MoVTe4 (P-6m2), Sb substituting for Te (next to 3 Mo), 25% Sb
functional: rev-vdW-DF2
DOS near EF (about ±0.4 eV): 0.736 states/eV per atom
degree of spin polarisation around EF: -8.47 %
total magnetization of the cell: 0.638 Bohr magnetons
highest spin moment of any atom: 0.741 Bohr magnetons

AgPdAl2(110) slab (Fm-3m, #225), slab thickness = 11.1 Å
functional: r2SCAN
workfunction: 4.65 eV